First-principles data

1. amorphous InGaZnO4 (cooled at 270 K/ps), metal with a share of the trapped electrons at an O vacancy (charge 0): LAK on r²SCAN geometries (remark: such values missed their lab check, which had only other elements; a learned potential made the glass; some sites aren't minima in HSE06; some sites include a lasting rearrangement of the glass) size of the quadrupole coupling C_Q of ¹¹⁵In (mean over 28 sites where that is In) 245 MHz, size of the quadrupole coupling C_Q of ¹¹⁵In (lowest of 28 sites where that is In) 112 MHz, size of the quadrupole coupling C_Q of ¹¹⁵In (highest of 28 sites where that is In) 406 MHz, scatter (1σ) of the size of the quadrupole coupling C_Q of ¹¹⁵In (over 28 sites where that is In) 83 MHz, size of the quadrupole coupling C_Q of ¹¹⁵In (mean over the 5 sites where it's bonded to 3 O) 312 MHz, size of the quadrupole coupling C_Q of ¹¹⁵In (mean over the 16 sites where it's bonded to 4 O) 230 MHz